TlCu2Te2 (space group I4/mmm), r2SCAN-optimized geometry by r2SCAN + SOC + Boltzmann transport with a constant relaxation time (remark: the same calculation in r2SCAN missed its lab check on Hall coefficients for a constant mean free path; the mean Hall coefficient's sign depends on the scattering that is assumed; so anisotropic that a polycrystal's value can lie far from the mean) → ordinary Hall coefficient R0 at 295 K in a weak field parallel to a (negative for electron-like carriers) -2.30 ×10⁻¹⁰ m³/C, 295 K low-field ordinary Hall coefficient (B along c, electrons negative, holes positive) 2.58 ×10⁻¹⁰ m³/C, orientation-averaged normal Hall coefficient at 295 K (low field, negative for n-type conduction) -0.672 ×10⁻¹⁰ m³/C